| formula | space group | case | method | remark | result |
|---|---|---|---|---|---|
| Pb2ZrTiO6 (lead zirconate titanate 50/50) | R3m, no. 160 | As at the Pb position (AsPb), site 3a, first coordination shell 9 × O, average site–O distance 2.77 Å | r2SCAN with HSE06 band edges | a further charge may be stable; this method missed its lab check | max. stable charge state q 3 e; lowest charge state that is stable 1 e |
| As dangling bond (backed by one Al, one Ga and one In) with added H near the interface of Al2O3 on As-terminated In0.5Ga0.5As(001) | - | 1.1 Å deep in In0.5Ga0.5As, interface 1, top As-terminated In0.5Ga0.5As(001)/Al2O3 interface | HSE06 | one site in one model | net magnetic moment (spin only) in charge state 0 0.00 μ_B |
| magnesium substituted on the hafnium site at the 180° domain wall on (010) in ferroelectric Pca2_1 HfO2 | - | sign-flipped tetragonal distortion, zero polar-layer shift, Pbca-like at the wall, q = -2, defect at x = 0, y = 0, z = 0 of the nonpolar parent cell, areal density 1/(53 Å²) on the wall, wall migration with oxygen passing through the plane of cations | PBEsol on r2SCAN+rVV10 geometries | not checked against measurements; uncorrected for its images' field, which can attract the wall | domain-wall step barrier through the defect, easier direction 0.929 eV; ΔE‡ of the domain-wall step through the defect, harder direction 0.983 eV; overall energy barrier for the domain wall to pass the defect, easier direction 0.950 eV; overall activation energy for the domain wall to cross the defect, harder direction 0.983 eV |
| dissociative attachment of a free electron to TeO2(OH)2 (gas phase, products TeO(OH)2⁻ and O) | - | - | CCSD(T)//ωB97X-D3(BJ) | not checked against measurements | thermochemical threshold at 0 K 1.20 eV |
| Ga0.75Sc0.25N, layered hexagonal, buckling suppressed by constraint, Y dopant on 12.5% of cation sites | - | relaxed lattice parameters and positions (zero stress), one Ga30Sc12Y6N48 SQS, no configurational averaging | PBEsol | not checked against measurements | energy difference from the wurtzite phase, E − E_wurtzite 166.9 meV per formula unit |
| OH-terminated m-HfO2(-111) (terminal OH: 2.3 nm⁻², bridging OH: 2.3 nm⁻²) | - | Hf atom (in C9H17HfN2O3; bonded to 2 N and 3 C, and to 2 O of the surface) of the adsorbed product of the step O-Hf(C5H5)(NMe2)2* + O3 → O-Hf(NMe2)2(C5H5O3)* (earlier: HfCp(NMe2)3 binds at O-H and loses NMe2 as HNMe2), surface coverage 0.76 nm⁻² | r2SCAN ΔSCF on r2SCAN+rVV10 geometries | its lab check passed, but had no case like this; the product may have lower forms; less sure for a transition metal in a compound | Hf 4f7/2 binding energy shift relative to the substrate peak -0.57 eV; initial-state contribution to the Hf 4f7/2 core-level shift relative to the substrate peak -0.41 eV; final-state contribution to the Hf 4f7/2 core-level shift relative to the substrate peak -0.16 eV |
| amorphous InGaZnO4 with an amorphous SiO2 overlayer | - | O atom (bonded to 1 Si at 1.64 Å and 2 In at 2.07 to 2.15 Å; at the interface) in a stack | PBEsol ΔSCF on HSE06 geometries | atoms' shifts narrowly missed their lab check; one small model of the interface | O 1s core-level shift with respect to the mean binding energy in the a-InGaZnO4 interior 0.92 eV; O 1s XPS shift (initial-state part, referenced to the average peak position inside the amorphous InGaZnO4 film) 0.13 eV; screening contribution to the O 1s binding energy shift relative to the average in the amorphous InGaZnO4 interior 0.79 eV |
| underdense amorphous InGaZnO4 of density 4.75 g/cm³ | - | O vacancy (charge +1; the missing O was bonded to 2 In and 1 Zn; nearest metals In at 2.0 Å, In at 2.5 Å, Zn at 2.7 Å, Ga at 3.3 Å and In at 3.6 Å) | HSE06 | not checked against measurements; a learned potential made the glass | energy relative to the average of the two neighboring charge states (positive if this form is never stable) 0.21 eV |
| alpha-tin(II) oxide | - | Bi at the Sn position (BiSn) | DD-RSH-CAM + a hydrogenic model with r2SCAN's band mass | an unsure finite-size correction; spin-orbit coupling matters here, and is left out; the host's gap may be too wide; this method missed its lab check | (0/+1) defect level above the top of the valence band 0.49 eV; donor ionization energy (0/+1) 0.01 eV |
| an isolated pair of neutral Pd and Lu atoms | - | lowest electronic state found, head-on collision, by centre-of-mass energy | scalar-relativistic LDA | not checked against measurements | minimum internuclear distance at a collision energy of 1000 eV 0.712 Å; minimum internuclear distance at a collision energy of 3000 eV 0.527 Å |
| amorphous In-Ga-Zn oxide (In:Ga:Zn = 4:1:1) | - | In atom (with a share of the trapped electrons; neighbours O at 2.08, 2.10 and 2.15 Å; nearest metal In at 2.86 Å; 1.48 Å from the defect) at an O vacancy (charge 0; the missing O was bonded to 3 In; nearest metals In at 1.5 Å, In at 1.9 Å, In at 2.9 Å, In at 3.5 Å and In at 3.7 Å) | LAK ΔSCF on r2SCAN geometries | not checked against measurements; a learned potential made the glass; the structure isn't a minimum in HSE06 | In 3d XPS binding energy shift vs. the mean over In atoms in the defect-free film -0.51 eV |
| an N dangling bond (backed by three Ga) near the interface of Si3N4 on the polar faces of GaN | - | 0.9 Å into the GaN from interface 2, the N face, (000-1), of GaN against Si3N4, total charge 0, reaction: N• + H2 → N-H + H | r2SCAN+rVV10 | one path at one site in one model; the released atom ends up bonded, not free; not checked against measurements | relative energy of the transition state (zero: separated neutral dangling bond and H2 gas molecule) 0.68 eV; final-state energy on the reaction path, measured from the unreacted neutral dangling bond and isolated H2 -0.40 eV; energy of the separated products relative to the separated reactants 0.01 eV |
| the gas-phase dissociative electron attachment e⁻ + W(OMe)4 → W(OMe)3⁻ + OCH3 | - | - | B2GP-PLYP-D3(BJ)//ωB97X-D3(BJ) | not checked against measurements; spin-contaminated | thermochemical threshold at 0 K 4.07 eV |
| gas-phase reaction AlCl2(dmae) → AlCl2 + dmae | - | dmae: 2-dimethylaminoethoxo | PBE0-D3(BJ) | not checked against measurements | bond dissociation enthalpy at 298 K 561.9 kJ mol⁻¹; reaction entropy at 298 K and 1 bar 213 J/(mol K) |
| (10-10)-oriented 180° domain wall in Al0.583Sc0.417N with the wurtzite structure | - | IDB* (zigzag) domain wall, one random supercell of 216 sites, no configurational averaging | r2SCAN on r2SCAN+rVV10 geometries | not checked against measurements | E_DW 161 mJ/m²; mean barrier for sideways motion of the flat domain wall by one step 237 mJ/m² |
| SiH2OC(CH3)(CHC(CH3)(O)) on Cu(111) | - | - | rev-vdW-DF2 | - | d_min(O–Cu), adsorbate O to surface Cu 2.15 Å; d_min(Si–Cu), adsorbate Si to surface Cu 2.40 Å; longest C–C bond in the adsorbed species 1.51 Å; d_max(C-O) within the adsorbate 1.33 Å; intramolecular O–Si bond length of the adsorbed species 1.75 Å; d_max(Si-H) within the adsorbate 1.51 Å |